First-principles data

| Formula | Case | Functional | Remark | Result |
|---|---|---|---|---|
| α-cristobalite SiO$_{2}$(101) slab with single (Q3) silanols at a coverage of 4.9 nm⁻² | O atom (in a molecule with no bond to the surface; bonded to C; accepting 2 H bonds from O) of intact adsorbed tBuCOOH, coverage 0.61 per nm² | HSE06 ΔSCF on r²SCAN+rVV10 geometries | its lab check passed, but had no case like this | oxygen 1s ionisation energy referred to the adsorbate-free surface's vacuum level after calibration against a single measured line 537.99 eV; O 1s core-level shift with respect to the substrate line 0.04 eV |
| amorphous Al2O3 with 7.2 OH per nm² | surface O atom (bonded to H and Al, and to Hf of the adsorbate; donating an H bond to Cl; 0.6 Å below the adsorbate-free surface's top heavy atom) beside intact adsorbed HfCp2Cl2, coverage 0.90 per nm² | r²SCAN ΔSCF on r²SCAN+rVV10 geometries | its lab check passed, but had no case like this; one small patch, and a learned potential made the glass; the surface is metastable, as it has a lower form | oxygen 1s ionisation energy referred to the adsorbate-free surface's vacuum level after calibration against a single measured line 536.76 eV; O 1s core-level shift with respect to the substrate line 0.73 eV; initial-state component of the O 1s binding energy shift with respect to the substrate line 0.62 eV; final-state term of ΔE$_{B}$(O 1s) relative to the substrate peak 0.11 eV |